Calculated properties

* NbZrCN (P4/mmm), -1% strain applied along the [100] axis: DFT (LDA) calculated band-gap energy 0.00 eV